Computed values

| crystal | space group | system | method | computed E$_{g}$ [eV] | measured |
|---|---|---|---|---|---|
| Sn$_{3}$Ge$_{2}$C | #119 | uniaxially strained by -1% along [001] | DFT (LDA) | 0.00 | - |
| SrSbNO$_{2}$ | #46 | - | DD-RSH-CAM+SOC | 1.44 | - |
| wurtzite AlN | P63mc | - | DFT-r2SCAN | 4.94 | band gap 6.28 eV |
| MgAg2SnS4 | P-42m | -3% biaxial strain in the (001) plane | DSH | 2.27 | - |
| BaAgSb | #194 | - | DFT-PBEsol | 0.00 | - |
| Mg$_{2}$Pd$_{3}$Sn | #164 | - | DFT (LDA) | 0.00 | - |
| ScZrZn | #129 | - | DFT-HSE06 | 0.00 | - |
| orthorhombic beryllium silicon nitride | - | at 10 GPa | r²SCAN+D3(BJ)-ATM | 5.76 | - |
| Ti3Si4C7 | R3m | - | DFT-PBEsol | 0.83 | - |
| Rb$_{2}$NaAgTiS$_{4}$ | #21 | keeping the Rb$_{2}$NaAgTiSe$_{4}$ lattice | DFT-HSE06 | 2.94 | - |
| CsIn$_{3}$Br$_{4}$ | #65 | - | rev-vdW-DF2 | 1.80 | - |
| MgLuCu3Ag | R3m | - | r²SCAN-L | 0.00 | - |
| YFeSi$_{2}$ | #12 | - | DFT-HSE06 | 0.00 | - |
| Rh$_{4}$Co | #87 | - | DFT-PBEsol | 0.00 | - |
| cubic BaMoO$_{3}$ | - | (001)-plane biaxial strain: +3.6% | DFT-HSE06 | 0.00 | - |
| KSbF$_{6}$ (potassium hexafluoroantimonate(V)) | #225 | - | rSCAN | 6.56 | - |
| ordered PtTe$_{0.25}$S$_{0.75}$ | #6 | - | rVV10 | 0.00 | - |
| ordered Cd$_{0.5}$Zn$_{1.5}$SnO$_{4}$ | #166 | - | DFT-HSE06 | 2.00 | - |
| Co$_{3}$NiCu$_{8}$ | #164 | - | DFT-r2SCAN | 0.00 | - |
| ordered Ga$_{0.8}$Al$_{0.2}$P | #160 | - | DFT-HSE06 | 2.27 | - |
| Ca$_{2}$Cd$_{2}$AsS$_{2}$Cl | #44 | keeping the Ca$_{2}$Mg$_{2}$AsS$_{2}$Cl lattice | r²SCANh | 1.77 | - |
| Ba$_{4}$Zr$_{3}$PbO$_{12}$ | #229 | uniaxially strained by -0.8% along [111] | vdW-DF-cx | 2.30 | - |
| Ge3C | R-3m | +2.4% biaxial strain in the (0001) plane | HISS | 0.00 | - |
| MgLa$_{2}$GeO$_{6}$ | #148 | at 20 GPa | GW (G0W0@HSE06) | 6.65 | - |
| stannite Cu₂HgSnTe₄ | - | +1.5% biaxial strain in the (001) plane | DFT-HSE06 | 0.37 | - |
| CaZnP | #12 | - | r²SCAN0 | 1.97 | - |
| TiCo$_{3}$Al$_{2}$ | #123 | - | optB88-vdW | 0.00 | - |
| Mo2Ru3Ni | P3m1 | +0.75% shear strain between [11-20] and [1-100] | HISS | 0.00 | - |
| TaV$_{2}$SiC$_{4}$ | #156 | (10$\bar{1}$0)-plane biaxial strain: -1% | r²SCAN+SOC | 0.00 | - |
| Mg2Ga3AlO8 | R3m | - | DD-r²SCANH | 6.61 | - |
| K$_{5}$AuO$_{2}$Te | #123 | - | DFT-HSE06 | 2.47 | - |
| Zr$_{2}$PbGeS$_{6}$Se$_{2}$ | #8 | (100) plane strained biaxially by +1%, remaining dimensions unchanged | HSE06+D3(BJ) | 1.16 | - |